Simulation summary

Formula; Symmetry; System; Functional; Total magnetic moment per cell [Bohr magnetons]; Largest single-site spin moment (m_max) [Bohr magnetons]
Ca3V2O8; C2/m; Ti substituting for V, 1 in 8; WC; 1; 0.671
Bi2 O4 Sr1; C2/m; Ru atom occupying a Bi lattice site (Ru_Bi) (site 2 of 2), 1 in 8; rVV10; 1; 0.562